Calculated properties

crystal & symmetry & case & functional & remark & result \\
\hline
gas-phase dissociative electron attachment e⁻ + TiCl3(OtBu) → TiCl3 + OtBu⁻ & - & - & B2GP-PLYP-D3(BJ)//ωB97X-D3(BJ) & not checked against measurements & thermochemical threshold Eth(0 K) 2.72 eV \\
Si44N62H26 supercell representing amorphous SiN:H with 20 at% H & - & reaction Si-N + NH3 → Si-NH2 + H-N of one molecule with one Si-N bond, at one 1.72 Å bond picked as typical, with the attacked Si bonded to 4 N, and the leaving N to 3 Si at angles of 123° and 147° to the bond, at the transition state & r2SCAN+rVV10 & the glass is a bond-switching model; other bonds change too; the attacked bond doesn't fully break & atoms-in-molecules (AIM) charge on the Si undergoing attack 3.10 e; Bader charge of the leaving nitrogen -2.11 e; Bader charge on the N atom of the molecule -1.54 e; net atomic charge of the transferred H from Bader analysis 0.50 e \\
As1 Ga1 & F-43m & ordered alloy formed by replacing 1 out of every 8 As atoms with P, neutral Ga8As7P cell of symmetry F-43m, in tension along [111], other stresses relaxed & DFT-r2SCAN & - & bond distance r_Ga–P (bond with the largest elongation, ε_tensile = 12.5%) 2.692 Å; bond distance r_Ga–P (bond with the largest elongation, ε_tensile = 15%) 2.806 Å; bond distance r_Ga–P (bond with the largest elongation, ε_tensile = 17.5%) 2.935 Å \\
gas-phase electron–IrHF2 collision process yielding the IrHF⁺ fragment ion, a neutral F atom and 2 free electrons & - & - & r2SCAN-D4//ωB97X-D3(BJ) & not checked against measurements & thermochemical threshold Eth(0 K) 14.36 eV \\
the transition state of the gas-phase reaction CoCp2 + SiH(NH2)3 → CoHCp + Si(NH2)3(cyclo[CHCHCHCHCH]) & - & doublet path; second reactant: a molecular model of a hydride on nitride; surface modeled: silicon nitride & ωB97X-D3(BJ) & another of the model's groups binds in the highest saddle, which may lie too low & order of the additional carbon-silicon bond between the two reacting species from Mayer analysis 0.13; net Hirshfeld charge on the first reactant moiety -0.12 e; net spin population (α − β) on the first reactant moiety 0.96 \\
the gas-phase dissociative electron attachment e⁻ + Sc(SH)2 → Sc(SH)⁻ + SH & - & - & B2GP-PLYP-D3(BJ)//ωB97X-D3(BJ) & not checked against measurements & thermochemical threshold Eth(0 K) 2.81 eV \\
gaseous AlMe2(SiH3) & - & name: dimethyl(silyl)aluminium & ωB97M-V//ωB97X-D3(BJ) & not checked against measurements & VIE 9.18 eV; adiabatic ionization energy 8.35 eV; adiabatic electron affinity EA_ad 0.35 eV; E(neutral) − E(anion) at the anion's equilibrium geometry 1.05 eV \\
amorphous In-Ga mixed oxide with a molar In-to-Ga ratio of 1:2 & - & O atom (bonded to 3 Ga; 3.52 Å from the defect) at an O vacancy holding two H (charge +2; as one H on metal and a hydroxyl; the missing O was bonded to 4 Ga; nearest metals Ga at 1.8 Å, Ga at 2.0 Å, Ga at 2.2 Å, Ga at 2.2 Å and Ga at 3.3 Å) & DFT-r2SCAN & not checked against measurements; a learned potential made the glass; without the cell's charged background, about 0.2 eV higher per unit of positive charge; with the core hole its sign may differ & initial-state O 1s core-level binding energy shift relative to the O average in the defect-free film 0.95 eV; O 1s binding energy shift without final-state effects, relative to the same atom in the absence of the defect 0.79 eV \\
tetragonal N1 Ti2 & P4_2/mnm & nickel diffusion by exchange with a vacancy, on Ti's site, paired with a vacancy of Ti & DFT-r2SCAN & this method missed its lab check & extrinsic diffusion activation energy (fixed vacancy concentration) 1.84 eV \\
gas-phase electron–GaFCl2 collision process yielding the GaCl2⁺ fragment ion, a neutral F atom and 2 free electrons & - & - & ωB97M-V//ωB97X-D3(BJ) & not checked against measurements & thermochemical threshold Eth(0 K) 13.27 eV \\
formation of a rearranged TeO2Br⁺ ion via e⁻ + TeO2Br2 → TeO2Br⁺ + Br + 2e⁻ in the gas phase & - & - & ωB97M-V//ωB97X-D3(BJ) & not checked against measurements & thermochemical threshold Eth(0 K) 10.96 eV \\
amorphous In-Ga-Zn oxide (In:Ga:Zn = 4:2:3) & - & H atom (of a hydroxyl; nearest O at 1.017 and 1.51 Å; its O has Zn at 1.94 Å (which has 5 O), In at 2.11 Å (5 O)) at interstitial H (charge +1; as a hydroxyl; nearest metals Zn at 2.3 Å, In at 2.4 Å, Ga at 2.5 Å, Zn at 2.7 Å and In at 3.0 Å) & HSE06 on r2SCAN geometries & such values missed their lab check, which had only other elements; a learned potential made the glass; includes a lasting rearrangement of the glass & C_Q (e²qQ/h) of ²H 0.152 MHz; ηQ 0.15 \\
monoclinic HfO2 & - & carbon substitutional on oxygen (C_O), on the O site with 3 Hf neighbours at a mean 2.08 Å, net spin 1 μB at charge +3 and 0 μB at charge +2 & DFT-r2SCAN & it has rearranged away from the named sites; one charge is never the lowest (negative U); the spin is unsure; such values missed their lab check & E(q = +3, Req of q = +2) − E(q = +3, Req of q = +3) 1.14 eV; dimensionless Huang–Rhys coupling constant S for the defect relaxing in charge state +3 from its charge +2 geometry 26; ħω_eff, charge state q = +3, along the +3/+2 configuration coordinate 37 meV; E(q = +2, Req of q = +3) − E(q = +2, Req of q = +2) 1.05 eV; dimensionless Huang–Rhys coupling constant S for the defect relaxing in charge state +2 from its charge +3 geometry 26; ħω_eff, charge state q = +2, along the +3/+2 configuration coordinate 35 meV \\
aqueous equilibrium [Bi(H2O)8]³⁺ ⇌ [Bi(OH)(H2O)5]²⁺ + 2 H2O + H⁺ & - & - & ωB97M-V/SMD//B3LYP-D4 with 12 explicit outer waters & this method missed its lab check; the method's mean absolute error on like measurements is 1.6 log units & dissociation constant (pKa, 25 °C) 2.9; ΔrG⦵(25 °C) 16.6 kJ/mol \\
bare copper(111) & - & MoO2Cl2 adsorbed on a full inhibitor layer of butylphosphonic acid (bound by BuPO3H2 → PC4H10O3* + ½ H2; 5.4 per nm²), 1.48 nm² cell, gas at 10 Pa & transition-state theory on optB88-vdW//r2SCAN+rVV10 & not checked against measurements; with estimated vibrations & base-10 logarithm of the equilibrium fractional coverage of the intact adsorbate at 400 °C, without reactions -10.2 \\
interstitial H in amorphous In-Zn oxide (In:Zn = 1:5) & - & 150-atom sample no. 6, Fermi level at the conduction band minimum, against ½H2 & DFT-HSE06 & a learned potential made the glass; the activation energy is too high, to judge by measurements; the highest saddle's energy is only estimated & ΔEf(min) + ΔEm(long-range) for charge state +1 0.00 eV \\
La-doped wurtzite Al0.75Sc0.25N with La on 8.33% of cation sites & - & (0001) film at +3% biaxial strain, one quasi-random Al32Sc12La4N48 cell, uniform polarization reversal through the layered hexagonal structure & r2SCAN+rVV10 & - & transition-state cell volume normalised by the number of cation sites 22.54 Å³; c/a ratio at the transition state 1.335; theoretical electronic band gap (at the transition state) 1.8 eV \\
fluorinated α-Al2O3(0001), θ(F) = 15.3 nm⁻² & - & ligand transfer F* + AlCl(CH3)2 → Cl* + AlF(CH3)2, which hands Cl to a top Al atom (originally bonded to 3 O and 3 F), 1.37 nm² cell & HSE06-D3(BJ)//r2SCAN+rVV10 & not checked against measurements; a surface atom is also pulled from its site & energy of reaction from the isolated reactants to the adsorbed products, without desorption 0.68 eV \\
the gas-phase dissociative ionization e⁻ + SiFClBr2 → SiFClBr + Br⁺ + 2 e⁻ & - & - & CCSD(T)//ωB97X-D3(BJ) & not checked against measurements & thermochemical threshold Eth(0 K) 15.65 eV \\
gaseous InMeEt & - & name: ethyl(methyl)indium & binary-encounter-Bethe (BEB) theory on Hartree-Fock orbitals with an ωB97M-V threshold & not checked against measurements & total electron-impact ionization cross section at 50 eV 12.7 Å²; total electron-impact ionization cross section at 70 eV 13.3 Å²; total electron-impact ionization cross section at 100 eV 12.8 Å²; total electron-impact ionization cross section at 200 eV 10.2 Å²; total electron-impact ionization cross section at 500 eV 6.06 Å²; total electron-impact ionization cross section at 1000 eV 3.71 Å² \\
amorphous InGaZnO4 (a-InGaZnO4) & - & O atom (bonded to 1 In and 3 Zn at 1.87 to 2.18 Å), defect-free, quenched sample 4 & r2SCAN with semicore states & such values missed their lab check; a learned potential made the glass; the sign means little, as η is near 1 & ¹⁷O QCC (C_Q) -2.34 MHz \\
amorphous In2O3 & - & O atom (bonded to 3 In; 3.06 Å from the defect) at an O vacancy (charge 0; the missing O was bonded to 3 In; nearest metals In at 1.5 Å, In at 2.0 Å, In at 2.3 Å, In at 3.4 Å and In at 3.6 Å) & HSE06 on r2SCAN geometries & such values missed their lab check; a learned potential made the glass; it may ionize in a larger cell & ¹⁷O QCC (C_Q) 6.22 MHz \\
AlN(0001) with Al on-top site coverages θ(NH2) = 0.75 and θ(NH3) = 0.25 & - & band of the rock of NH2 bonded to Al (mixed with the torsion of NH2 bonded to Al; the 2nd highest in wavenumber of 3 such; 2 modes per cell), 1.0 nm² cell & DFT-PBEsol & not checked against measurements; the slab has an unscreened polarization field & absolute IR intensity A per cell (E-field perpendicular to the surface) 0.0 km/mol \\
step in which adsorbed AlH(CH3)2Cl and adsorbed RuCl(CO)3 react to give adsorbed Ru(CH3)Cl(CO)3 and adsorbed AlH(CH3)Cl on Al-terminated RuAl(100) & - & - & r2SCAN+rVV10//rev-vdW-DF2 & the same calculation in rev-vdW-DF2 missed its lab check & activation energy relative to the separately adsorbed reactants 2.03 eV \\
H2O2 on TiN(111) with the next N layer replaced by a full layer of O & - & coverage 1.08 per nm², reacted: split into 2 × OH (on Ti), 1 O-O bond opened & rev-vdW-DF2 & not checked against measurements; an idealized termination; other products may be lower & reactive adsorption energy E_ads vs. gas-phase adsorbate (more negative = stronger binding) -4.35 eV \\
4H-SiC & - & oxygen–chlorine complex (O_i–Cl_C), 4H polytype, charge +1, on the C site with 4 Si at 1.89 Å, atom: O with 2 Si at 1.64 Å, part of the defect & PBEsol ΔSCF on r2SCAN geometries & such values missed their lab check & O 1s core-level shift with respect to O_C in the +2 charge state -3.04 eV \\
[RuO(OH)4] in water & - & distorted square pyramidal, singlet & ωB97M-V/SMD//B3LYP-D4 with no outer waters & - & WBI(Ru–O_oxo) 1.68; Wiberg index for the ruthenium–hydroxide bond 0.70 \\
InGaZnO4 (R3m) with Hf on 6.25% of the Zn sites (7.7×10²⁰ cm⁻³) & - & crystal with Ga and Zn in separate layers, periodic array of neutral dopants, at the undoped r2SCAN lattice, no spin-orbit coupling & TASK on r2SCAN geometries & the same calculation in HSE06 missed its lab check & theoretical ΔEg on doping (host-like band edges) -0.010 eV \\
Co2Zn11 & I-43m & - & optB88-vdW//rev-vdW-DF2 & only collinear orders in a small cell were searched & net moment m per formula unit 0.52 μB; maximum local moment m_max 0.24 μB \\
Si(100)-(2×1)-H phase with all dimers doubly occupied as H–Si–Si–H & - & band of the antisymmetric C-H stretch of CH3 bonded to C (2 modes per cell) at the reacting site after the step Si-H* + Si(nPr)Cl3 → Si-Si(nPr)Cl2* + HCl, 1.2 nm² cell & DFT-PBEsol & the product may have lower forms & intensity-weighted band center in the harmonic approximation 3020 cm-1 \\
gas-phase reaction Al(N(CH3)2)2F → Al(N(CH3)2)F + N(CH3)2 & - & - & PBE0-D3(BJ) & not checked against measurements & heat of reaction, ΔH, at 298 K 359.7 kJ/mol; entropy change of the reaction at 298 K and 1 bar 192 J/(mol K) \\
the gas-phase reaction SiMe2F2 → SiMe2F + F & - & - & a collision-limit estimate on r2SCAN-D4//PBE0-D3(BJ) & not checked against measurements & log10(k∞,max/s⁻¹) at 200 °C -55.6; log10(k∞,max/s⁻¹) at 300 °C -42.8; log10(k∞,max/s⁻¹) at 400 °C -33.8 \\